Simulation summary

SiGeO4 [Pnc2] by GGA-PBEsol => enthalpy of mixing ΔH_mix from the Pbcn end members GeO2 and SiO2 19.42 meV per atom
SiGe3O8 [P2] by SevenNet-0+D3(BJ) (machine-learned potential) => enthalpy of mixing ΔH_mix from the Pbcn end members GeO2 and SiO2 12.64 meV per atom